NaO₆RuSr₃ (R3̄c)
functional: DFT-r2SCAN
mean atoms-in-molecules (AIM) basin volume for Na: 7.9 Å³
mean atoms-in-molecules (AIM) basin volume for Sr: 16.5 Å³
mean atoms-in-molecules (AIM) basin volume for Ru: 9.7 Å³
mean atoms-in-molecules (AIM) basin volume for O: 14.5 Å³

GeO₆SnV (P4₂nm)
functional: r²SCAN+U
Néel temperature: 15 K
mean-field estimate of the ordering temperature: 19 K
Curie–Weiss temperature: -16 K
spin-wave bandwidth: 11 meV
spin-wave velocity along the fastest direction: 6.0 km/s
minimum magnon velocity v_min: 3.3 km/s

Br₆HgPb₃ (P2₁/m)
functional: r²SCAN+rVV10
band center ε_4p − E_VBM of occupied Br states: -1.99 eV

Y2Rh3PdGa4 (P-4m2)
functional: DFT-r2SCAN
volume per atom: 17.8 A^3/atom

CuPdRhTi (Pmmm)
functional: DFT-r2SCAN
g(EF): 0.19 per eV per atom

FeHfO₁₂S₃ (Cc)
functional: r²SCAN+U shifted to the HSE06 gap
static refractive index n(0): 1.63
electronic part of the relative permittivity (εel): 2.65
refractive index n (λ = 589 nm): 1.65
optical anisotropy Δn in the long-wavelength limit: 0.002
optical birefringence at 589 nm: 0.002
Abbe value: 47

B₈CuO₁₆Tb₂ (P2₁/c)
functional: r²SCAN+U
opposite-spin valence band edge below the VBM: 0.10 eV
opposite-spin CBM relative to the overall CBM: 2.75 eV

As₃La₈SiTe₄ (R3̄m)
functional: r²SCAN+rVV10
unscreened intraband plasma energy: 3.45 eV
minimum unscreened ħω_p over polarizations: 3.17 eV
lowest-energy plasmon: 1.12 eV
width Δ(ħω) of the transparency band above the plasmon: 0.06 eV
absorptance averaged over the solar spectrum in the opaque limit: 67 %
visible light transmittance of a 10 nm film: 56 %

C₆H₁₂O₁₄P₂Zn (P1̄)
functional: r²SCAN+rVV10
Vzz at the Zn nucleus: 2.84 ×10²¹ V/m²
quadrupole asymmetry parameter for zinc: 0.21
Zn quadrupolar coupling constant CQ (absolute value): 8.39 MHz
highest nuclear quadrupole resonance frequency of zinc: 2.49 MHz
Vzz at the P nucleus: -5.28 ×10²¹ V/m²
quadrupole asymmetry parameter for phosphorus: 0.92

Co₁₃Ni₂ (P1̄)
functional: DFT-r2SCAN
relative change in magnetic moment per unit volumetric strain, (dM/M)/(dV/V): 0.46
bulk modulus −V(∂P/∂V): 203 GPa

Ti3Cu4Si2 (P-62m)
functional: DFT-r2SCAN
elastic shear modulus: 87.0 GPa
Young modulus: 221 GPa
Poisson's ratio (μ): 0.27
mass per unit volume: 6.20 g/cm^3
bulk modulus −V(∂P/∂V): 161 GPa
AU: 0.37

CoIrPt₂ (R3m)
functional: r²SCAN+SOC
magnetocrystalline anisotropy constant: 6.45 MJ/m³
E_MCA: 2.3 meV per magnetic atom